Calculated properties

We ran HISS on an O vacancy with 2 La in place of Hf and Zr beside it near the interface of orthorhombic Hf0.5Zr0.5O2(100) on amorphous Al2O3 (0.0 Å into the a-Al2O3 from interface 1) (remark: one site in one model; shallow levels aren't counted) and found that its favored charge state at E_F = E_V of orthorhombic Hf0.5Zr0.5O2 is 0.00 e and its lowest-energy charge state with the Fermi level at the conduction-band minimum of orthorhombic Hf0.5Zr0.5O2 is -2 e.